Neutral selenium on the lead site (site 3 of 7) in triclinic Pb$_7$S$_4$Se$_3$ (#1) (28-atom cell) was studied in DFT-HSE06, where its theoretical electronic gap between occupied and empty levels equals 0.000 eV and its max. atomic spin moment m$_s$ equals 0.000 Bohr magnetons.
A (110) film of SnTi$_3$ (about 10 Å thick, with Si for the outermost Sn) was studied in DFT-PBEsol, where its theoretical band gap E$_g$ equals 0.00 eV.
Within DFT-r2SCAN, the (110) cubic RuV$_2$Ti surface (#216) (8.5 Å film) is found to have a surface energy γ of 2.60 J m-2.
Within DFT-PBEsol, tetragonal AgTl$_5$O$_2$S (#123) is found to have a formation energy per atom of -0.21 eV atom⁻¹.
A neutral oxygen-site vacancy (site 2 of 3) in tetragonal Mn$_2$LaSr$_2$O$_7$ (#139) (48-atom cell) was studied in DFT-r2SCAN, where its mean outward relaxation of the nearest neighbours around the defect equals 0.084 Å and its maximum atomic displacement in the host lattice equals 0.247 Å.
monoclinic InAgSe$_2$O$_8$ (#12) was studied in PBE0, where its theoretical max. energy gap near E$_F$ equals 3.813 eV and its theoretical electronic gap between occupied and empty levels equals 3.813 eV.
The (11-20) surface of ZnInPS (R3m) (16.0 Å film) was studied in PET-MAD-S 1.6 (machine-learned potential), where its surface energy γ equals 0.55 J m-2.
Within rev-vdW-DF2, niobium at the tantalum position in monoclinic PdTa$_2$Se$_6$ (#12) (1 in 6) is found to have an electronic density of states near the Fermi level (within about 0.4 eV) of 0.216 states/eV per atom.
the (11-20) hexagonal CuAg$_3$ surface (#187) (5.6 Å film) was studied in DFT-HSE06, where its electron work function equals 4.06 eV.
Y2LuScO6 (P-6m2) was studied in DFT-PBEsol, where its theoretical lowest direct bandgap equals 3.256 eV.
Within DFT-HSE06, the (101) tetragonal AuV$_8$ surface (#139) (8.7 Å film) is found to have a theoretical band gap E$_g$ of 0.00 eV.
Within rSCAN, the (100) orthorhombic Hg$_2$CdSTe$_2$ surface (#44) (11.2 Å film) is found to have a conduction band minimum below the vacuum level of 4.63 eV.